Calculated properties

When MnCr₂Se₆ (C2/m) is calculated with r²SCAN+rVV10, the elastic constant (C44) is 25.2 GPa, the elastic constant (C55) is 16.9 GPa, the elastic constant (C66) is 23.5 GPa, the elastic constant (C15) is 4.5 GPa, the elastic constant (C25) is 5.6 GPa and the elastic constant (C35) is 14.9 GPa.

We ran r2SCAN on Y₄MgAu₅ (P4/mmm) and found that its elastic constant (C11) is 129 GPa, its elastic constant (C12) is 70.1 GPa, its elastic constant (C13) is 71.7 GPa, its elastic constant (C33) is 140 GPa, its elastic constant (C44) is 32.8 GPa and its elastic constant (C66) is 40.1 GPa.

When La₃MnN₅ (I4/mcm) is calculated with r2SCAN, the elastic constant (C11) is 195 GPa, the elastic constant (C12) is 90.6 GPa, the elastic constant (C13) is 108 GPa, the elastic constant (C33) is 246 GPa, the elastic constant (C44) is 86.7 GPa and the elastic constant (C66) is 62.6 GPa.

When BaAlSi5O2N7 (P1) is calculated with r2SCAN, the elastic constant (C11) is 334 GPa, the elastic constant (C12) is 75.8 GPa, the elastic constant (C13) is 71.7 GPa, the elastic constant (C22) is 306 GPa, the elastic constant (C23) is 131 GPa and the elastic constant (C33) is 298 GPa.

We ran r2SCAN on Sc₃MgCu₂ (P4/mmm) and found that its elastic constant (C11) is 124 GPa, its elastic constant (C12) is 44.6 GPa, its elastic constant (C13) is 53.1 GPa, its elastic constant (C33) is 90.6 GPa, its elastic constant (C44) is 57.0 GPa and its elastic constant (C66) is 39.5 GPa.

When Au₂Zn₂Sb (I4/mmm) is calculated with r2SCAN, the elastic constant (C11) is 103 GPa, the elastic constant (C12) is 101 GPa, the elastic constant (C13) is 81.3 GPa, the elastic constant (C33) is 170 GPa, the elastic constant (C44) is 35.7 GPa and the elastic constant (C66) is 26.9 GPa.

We ran r2SCAN on Zr₃Ni₄Ge₂Si₂ (Immm) and found that its elastic constant (C44) is 106 GPa, its elastic constant (C55) is 102 GPa and its elastic constant (C66) is 131 GPa.

We ran r2SCAN on Li₂Eu₅O₈ (C2/m) and found that its elastic constant (C11) is 187 GPa, its elastic constant (C12) is 73.6 GPa, its elastic constant (C13) is 101 GPa, its elastic constant (C22) is 212 GPa, its elastic constant (C23) is 73.0 GPa and its elastic constant (C33) is 260 GPa.

We ran r2SCAN on Sc₂Pd₃Au₂ (C2/m) and found that its elastic constant (C46) is 0.2 GPa.

We ran r2SCAN on LaMn₂Al₁₀ (Cmcm) and found that its elastic constant (C11) is 190 GPa, its elastic constant (C12) is 32.4 GPa, its elastic constant (C13) is 40.4 GPa, its elastic constant (C22) is 196 GPa, its elastic constant (C23) is 35.7 GPa and its elastic constant (C33) is 169 GPa.

We ran r2SCAN on Pd₅AuAs (P4/mmm) and found that its elastic constant (C11) is 212 GPa, its elastic constant (C12) is 146 GPa, its elastic constant (C13) is 138 GPa, its elastic constant (C33) is 221 GPa, its elastic constant (C44) is 53.6 GPa and its elastic constant (C66) is 63.1 GPa.

When CrV₅O₁₂ (C2) is calculated with r²SCAN+U, the elastic constant (C46) is -7.2 GPa.